| Compound | System | Functional | Remark | Arrhenius activation energy for reaction from the adsorbed state (250 °C) [eV] | log10 k<sub>fwd</sub> (k<sub>fwd</sub> in s⁻¹, adsorbed reactant) at 250 °C | log10 of the reverse rate constant in s⁻¹ at 250 °C | log10 of the probability of reaction per gas-surface collision at 250 °C |
|---|---|---|---|---|---|---|---|
| amorphous SiO<sub>2</sub> film surface with an areal OH density of 4.1/nm² | reaction O-H* + Hf(NMe2)4 → O-Hf(NMe2)3* + HNMe2 (Hf(NMe2)4 = tetrakis(dimethylamido)hafnium) at a full inhibitor layer of butanoic acid (bound by nPrCOOH + OH* → C4H7O2* + H2O; 3.4 per nm²), at a gas pressure of 10 Pa, in a 1.45 nm² simulation cell | transition-state theory on optB88-vdW//r2SCAN+rVV10 | not checked against measurements; an unconfirmed saddle; one patch of a glass that a learned potential made; the slab has a lower form; with estimated vibrations | 1.30 | -2.5 | 3.4 | -11.3 |